We ran rSCAN on In2Al2PSb3 (Pmm2) and found that its calculated smallest direct gap is 0.748 eV.
When a sheet of GeNBr (on the lattice of SnNBr) is calculated with MS2, the calculated smallest direct gap is 1.154 eV.
When Ca2ZnF6 (Immm) is calculated with rev-vdW-DF2, the calculated smallest direct gap is 5.304 eV.
We ran HSE03 on a sheet of InSbSeTe2 and found that its calculated smallest direct gap is 1.048 eV.
When MoSTe (R3m) ((0001)-plane biaxial strain: -2.4%) is calculated with GW (G0W0@PBE), the calculated smallest direct gap is 1.625 eV.
When a sheet of HfSnS2Se2 (-3% uniaxial strain in its plane, at right angles to a shortest lattice vector) is calculated with DFT-HSE06, the calculated smallest direct gap is 1.017 eV.
When wurtzite germanium carbide (P63mc) (input structure: wurtzite (B4)) is calculated with DFT (LDA), the calculated smallest direct gap is 2.870 eV.
We ran GW (G0W0@LDA) on BTO (BaTiO3) (Pm-3m) (lattice parameters set to SrTiO3 values) and found that its calculated smallest direct gap is 3.400 eV. When unstrained BaTiO3 (Pm-3m) is measured, the band gap is 3.41 eV (thermal gap from high-temperature equilibrium conductivity (above 600 C), conductivity minimum vs PO2).
We ran DFT-PBEsol on CaZn2P2 (P-3m1) and found that its calculated smallest direct gap is 1.016 eV.
We ran DFT-HSE06 on a sheet of Sn3S2Se4 and found that its calculated smallest direct gap is 1.575 eV.
We ran HSE06@PBE on HgBeS2 (P3m1) and found that its calculated smallest direct gap is 1.807 eV.
We ran DFT (LDA) on SnGeO2 (Cm) and found that its calculated smallest direct gap is 1.782 eV.
We ran DFT-HSE06 on Cd2TeSe (P-4m2) ((001)-plane biaxial strain: -1.5%) and found that its calculated smallest direct gap is 1.239 eV.
We ran revPBE+D3(BJ) on CuSbPCl (P3m1) ((0001)-plane biaxial strain: -1.5%) and found that its calculated smallest direct gap is 0.781 eV.
When O1-nickel dioxide is calculated with DFT (LDA), the calculated smallest direct gap is 0.928 eV.
We ran GLLB-SC on w-aluminum nitride ((10-10)-plane biaxial strain: -0.8%) and found that its calculated smallest direct gap is 6.519 eV. In the lab, unstrained AlN (2H, P63mc) shows a band gap of 6.2 eV (direct).